Simulation summary

Calculations on a full inhibitor layer of 1,2,4-triazole (bound by triazole + NH2* → C2H2N3* + NH3) on a-Si₃N₄ with 4.3 NH₂/nm² and 4.3 NH/nm² (surface cell area 1.16 nm², 3.4 molecules nm⁻²) with r²SCAN+rVV10 (remark: one patch of a glass that a learned potential made; the slab has a lower form; this layer may not form) yield an average nitrogen–silicon distance for the bonds that attach the adsorbate to the surface of 1.78 Å, a mean Bader charge of the largest adsorbed fragment of a molecule of -0.82 e and a difference in cell dipole moment, inhibited minus uninhibited surface (positive if its positive end points outward) of -1.38 e Å.

With r²SCAN+rVV10, we obtain for an inhibitor layer of FC6H4NH2 (bound by FC6H4NH2 + OH* → C6H5NF* + H2O) on amorphous SiO2 with 4.1 OH per nm² (1.45 nm² cell, 0.7 molecules per nm²) (remark: one patch of a glass that a learned potential made; the slab has a lower form; this layer may not form) an average nitrogen–silicon distance for the bonds that attach the adsorbate to the surface of 1.70 Å, a mean Bader charge of the largest adsorbed fragment of a molecule of -0.78 e and a difference in cell dipole moment, inhibited minus uninhibited surface (positive if its positive end points outward) of 0.16 e Å.